First-principles data

Q: What does r2SCAN with HSE06 band edges give for the point defect Fe_Mg in orthorhombic Mg5Se4S in Immm (4i site, fractional coordinates 0, 0, 0.2, growth regime where this defect forms most readily)?
A: The formation energy with Fermi level in mid gap is 0.58 eV.

Q: What does r2SCAN give for the (010) surface of Ba2Cu(OH)6 in P21/c (ending in H over half a plane of O4H2 and BaH)?
A: The moment within spheres of topmost atoms (Cu) is 0.67 μB.

Q: What does r2SCAN give for the (010) facet of monoclinic CoY3Si3 in C2/m (terminated by CoY3Si3 over CoY3Si3)?
A: The surface energy is 1.72 J/m2.

Task: estimate the HSE06 result for Li on Sr's site in SrZn2Sb2 in P-3m1.
Answer: transition level above valence band (0/-1) 0.01 eV and transition level below conduction band (0/-1) 0.36 eV

Q: What does r2SCAN give for the (170) surface of BaSrGa3 in Cmcm (ending in Ga (out of BaGa) over Ba (out of BaGa), Ga, Ga, Ga (out of BaGa), Sr, Ba (out of BaGa) and Ga and, on the other side, ending in Ga (out of BaGa) over Sr, Ba (out of BaGa), Ga, Ga, Ga (out of BaGa), Sr, Sr, Ba (out of BaGa) and Ga)?
A: The mean surface energy is 0.71 J/m² and the mean tensile surface stress averaged over directions is 0.2 N/m.

Task: estimate the HSE06 result for the point defect Cu_Al in delafossite copper aluminum oxide in R-3m (remark: further charges may be stable).
Answer: transition level above valence band (0/-1) 0.54 eV, transition level below conduction band (0/-1) 2.95 eV, transition level above valence band (-1/-2) 3.22 eV and transition level below conduction band (-1/-2) 0.26 eV

Task: estimate the r2SCAN with HSE06 band edges result for the point defect Al_Be in tetragonal BeMgS2 in I-42d.
Answer: transition level above valence band (+1/0) 4.07 eV and transition level below conduction band (+1/0) 0.11 eV

Task: estimate the r2SCAN result for the (P_Ge–F_i) defect complex in diamond-cubic germanium.
Answer: binding energy (positive if they attract) (P_Ge(+1) + F_i(-1) → P_Ge–F_i(0)) 0.41 eV

Q: What does r2SCAN with HSE06 band edges give for the point defect Va_La in monoclinic lanthanum dititanate (at (0.23, 0.59, 0.4) on Wyckoff site 2a, growth optimized to form this defect) (remark: further charges may be stable)?
A: The formation energy with Fermi level in mid gap is 1.71 eV.

Q: What does r2SCAN+rVV10 give for a substitutionally disordered alloy of Te1−xSx (x = 0.067) in P3121?
A: The formation energy is 0.01 eV/atom.

Task: estimate the HSE06 result for the (11-20) facet of hexagonal AgLa3GeS7 in P63 (terminated by a half-occupied layer of Ag2Ge2S2 over S, from the bulk band edges).
Answer: electron affinity 3.31 eV

Q: What does r2SCAN with HSE06 band edges give for the point defect Co_Mo in monoclinic Mo4Y2O15 in P21/c (site multiplicity 4, Wyckoff letter e, coordinates 0.12 0.1 0.16)?
A: The zero phonon line (electron capture at charge 0) is 2.70 eV, the relaxation energy (electron capture at charge 0) is 0.98 eV, the mean phonon energy (electron capture at charge 0) is 77 meV, the lower bound on the Huang Rhys factor (electron capture at charge 0) is 12.6, the classical barrier to nonradiative capture (electron capture at charge 0) is 0.77 eV and the emission peak if radiative (electron capture at charge 0) is 1.73 eV.